YWB₄ in No. 55; r²SCAN; distance between nearest boron atoms 1.76 angstrom; minimum tungsten–boron bond distance d_min 2.36 angstrom; minimum yttrium–boron bond distance d_min 2.67 angstrom
C₁₃H₁₉NO in No. 9; r²SCAN+rVV10; minimum hydrogen–oxygen bond distance d_min 0.97 angstrom; minimum carbon–hydrogen bond distance d_min 1.08 angstrom; minimum carbon–nitrogen bond distance d_min 1.15 angstrom; distance between nearest carbon atoms 1.33 angstrom; minimum carbon–oxygen bond distance d_min 1.43 angstrom
CeRhGa in No. 62; r²SCAN; minimum rhodium–gallium bond distance d_min 2.54 angstrom; minimum cerium–rhodium bond distance d_min 2.91 angstrom
RaPa₂N₄ in No. 227; r²SCAN; minimum protactinium–nitrogen bond distance d_min 2.32 angstrom; minimum radium–nitrogen bond distance d_min 2.70 angstrom
ZrCd3 in Pm-3m; r²SCAN; minimum zirconium–cadmium bond distance d_min 3.10 angstrom
Sc₃ZrSn₂ in No. 65; r²SCAN; minimum scandium–tin bond distance d_min 3.01 angstrom; minimum scandium–zirconium bond distance d_min 3.05 angstrom
Fr₂CoS₂ in No. 72; r²SCAN+rVV10; minimum cobalt–sulfur bond distance d_min 2.33 angstrom; minimum francium–sulfur bond distance d_min 3.51 angstrom
SrRhPdSnSb in No. 129; r²SCAN; minimum rhodium–antimony bond distance d_min 2.58 angstrom; minimum rhodium–tin bond distance d_min 2.66 angstrom; minimum palladium–antimony bond distance d_min 2.71 angstrom; minimum strontium–palladium bond distance d_min 3.46 angstrom
LaY₁₂In₃ in No. 123; r²SCAN; distance between nearest yttrium atoms 3.44 angstrom; minimum yttrium–indium bond distance d_min 3.45 angstrom; minimum lanthanum–yttrium bond distance d_min 3.51 angstrom
TaNb₄B₆ in No. 65; r²SCAN; distance between nearest boron atoms 1.80 angstrom; minimum niobium–boron bond distance d_min 2.37 angstrom; minimum tantalum–boron bond distance d_min 2.45 angstrom
Rb5Pu3O12 in P-62m; r²SCAN; minimum plutonium–oxygen bond distance d_min 1.85 angstrom; minimum rubidium–oxygen bond distance d_min 2.87 angstrom
Ac₃Ga₂RhO₉ in No. 164; r²SCAN; minimum gallium–oxygen bond distance d_min 1.96 angstrom; minimum rhodium–oxygen bond distance d_min 2.03 angstrom; minimum actinium–oxygen bond distance d_min 2.78 angstrom